BEEF-vdW predicts that a (11$\bar{2}$0)-oriented Ti$_{4}$BiN$_{2}$S surface (No. 187) (thickness t = 4.8 Å) has a work function of 4.01 eV.